## Pt2RuIrSi4 in Pm, at 12 GPa
DFT (PBE) results
theoretical energy gap: 0.0 eV

## WO3 in P4/nmm
DFT-LDA results
remark: doubtful
m_e*: 0.24 m_e
measured: WO3 (P21/c): electron mass 0.9 m_e (298 K, approximate value)

## rhombohedral GaSc3O6 in R3, #146
DFT (PBEsol) results
m_e*: 1.75 m_e

## trigonal HfZrTiN3 in P3m1, #156, +3% biaxial strain in the (0001) plane
MS2 results
theoretical energy gap: 0.0 eV

## AlSi2TaO8 in I-4m2
LAK results
remark: doubtful: it includes the strain energy of another functional's geometry
ΔE_f: -3.0 eV per atom

## NaAgSc2S4 in C2/m, at 1 GPa
DFT (PBEsol) results
volume per atom: 19 A^3/atom

## tetragonal Ga2Al2PAs3 in P-4m2, #115, -0.5% biaxial strain in the (001) plane
DFT (r2SCAN) results
cell parameter a: 3.959 Å
lattice parameter c: 11.27 Å
density: 4.221 g cm⁻³
mean nearest-neighbor separation: 2.423 Å
smallest first-neighbour distance of aluminum: 2.392 Å
longest Al–X distance (X = first-shell neighbor): 2.442 Å

## wurtzite AlSb, -1.5% biaxial strain in the (0001) plane
GLLB-SC results
hole effective mass (harmonic mean over directions): 0.265 m_e
measured: unstrained AlSb (F-43m): hole mass 0.4 m_e (mean value)

## Ti3Nb3Al2C4 in P3m1
DFT (PBEsol) results
mean density of states in a window of roughly ±0.4 eV centred on E_F: 0.353 states/eV per atom

## KLaCrO4 in Cmmm, spins alternating (001) planes
DFT (PBEsol) results
highest spin moment of any atom: 1.895 μB

## trigonal Bi5SbSe6 in P3m1, #156, on the lattice of Bi5SbTe6
PBE+D3(BJ) results
mean nearest-neighbor separation: 2.974 Å
average first-shell bond length around the Se site: 3.109 Å

## orthorhombic Ge3ZrSn2O9 in Cmmm, #65
DFT (r2SCAN) results
ΔE_f: -1.6 eV per atom

## monoclinic NbWS3Te in Pm, #6
PBE+D3(BJ) results
ΔE_f: -0.8 eV per atom

## D022 VNi3 in I4/mmm, +1% uniaxial strain along [001]
DFT (r2SCAN) results
mean density of states in a window of roughly ±0.2 eV centred on E_F: 0.620 states/eV per atom
mean Fermi velocity ⟨v_F⟩: 2.919 10⁵ m/s

## monoclinic ordered Mg0.5Zn0.5Se in Cm, #8
MACE-MPA-0 (machine-learned potential) results
wavenumber of the lowest-lying optical phonon at the Brillouin zone centre (negative if imaginary): 50.85 cm⁻¹

## trigonal Ga6N5P in P3m1, #156
DFT (PBEsol) results
volume per atom: 13 A^3/atom

## rhombohedral RhCo3Si4 in R3, #146
DFT (PBE) results
remark: doubtful
elastic stiffness constant C44: 99.33 GPa
ν (Hill average): 0.297
longitudinal acoustic velocity (polycrystalline average): 7.033 km s⁻¹
speed of sound (shear waves, polycrystal): 3.776 km s⁻¹
Θ_D (elastic): 556.0 K

## tetragonal ScSi2NbO8 in I-4m2, #119
DFT (r2SCAN) results
theoretical smallest valence-to-conduction band gap at the same k-point: 3.499 eV

## cubic KLaSnNbO6 in F-43m, #216, at 2.5 GPa
DFT (PBEsol) results
cell parameter a: 8.037 Å
density: 6.214 g cm⁻³
mean nearest-neighbor separation: 2.166 Å

## rhombohedral Mg2ZrTiS6 in R3, #146, -2% uniaxial strain along [11-20]
HSEsol results
theoretical energy gap: 1.9 eV

## baddeleyite-type TiO2 in P21/c
DFT (PBEsol) results
density: 4.650 g cm⁻³
mean nearest-neighbor separation: 1.908 Å
cell parameter a: 4.774 Å
b lattice parameter: 4.857 Å
lattice parameter c: 4.996 Å
β angle of the conventional unit cell: 100.0 deg
measured: density 4.72 g/cm³ (akaogiite)

## monoclinic GaAl5P6 in Cm, #8, -1.6% uniaxial strain along [010]
DFT-LDA results
theoretical smallest valence-to-conduction band gap at the same k-point: 1.572 eV

## YSc2N3 in C2/m, +0.75% uniaxial strain along [010]
PET-OMat-S (machine-learned potential) results
E_strained − E_unstrained: 0.673 meV/atom
stress along the uniaxial loading direction (positive for tension): 2.314 GPa

## YTiO3 in Pm-3m, on the lattice of YAlO3
DFT (r2SCAN) results
mean nearest-neighbor separation: 1.993 Å
average Ti-site bond length (6 nearest neighbors): 1.841 Å

## trigonal ordered CdS0.5Se0.5 in P3m1, #156, +0.75% biaxial strain in the (11-20) plane
MACE-MPA-0+D3(BJ) (machine-learned potential) results
volume per atom: 27 A^3/atom

## tetragonal TlSe in I4/mcm, #140
DFT (PBE) results
elastic stiffness constant C33: 58.60 GPa
elastic stiffness constant C44: 5.94 GPa
ν (Hill average): 0.317
longitudinal acoustic velocity (polycrystalline average): 2.071 km s⁻¹
speed of sound (shear waves, polycrystal): 1.073 km s⁻¹
Θ_D (elastic): 114.8 K
measured: Debye temperature 180 K (tetragonal)

## fluorite-type PtAl2
WC results
mean density of states in a window of roughly ±0.2 eV centred on E_F: 0.390 states/eV per atom
mean Fermi velocity ⟨v_F⟩: 9.970 10⁵ m/s

## cubic CsPbBr3 in Pm-3m, +2.4% uniaxial strain along [110]
DFT (PBE) results
density: 4.413 g cm⁻³
mean nearest-neighbor separation: 3.242 Å
smallest first-neighbour distance of bromine: 3.001 Å
longest Br–X distance (X = first-shell neighbor): 3.016 Å
⟨ε_⊥⟩: -0.869 %
measured: unstrained CsPbBr3 (orthorhombic, Pnma): density 4.86 g/cm³

## trigonal ordered Sc0.5In0.5N in P3m1, #156, -0.75% biaxial strain in the (0001) plane
DFT (PBE) results
theoretical smallest valence-to-conduction band gap at the same k-point: 1.435 eV

## K6ZnSe4 in P63mc, at 0.5 GPa
DFT (r2SCAN) results
dilatation ΔV/V: -2.171 %

## orthorhombic GeC2O6 in C222, #21
DFT (r2SCAN) results
m_e*: 0.69 m_e

## ordered GaSe0.5S0.5, isolated sheet
DFT (r2SCAN) results
remark: doubtful
ionization energy: 6.3 eV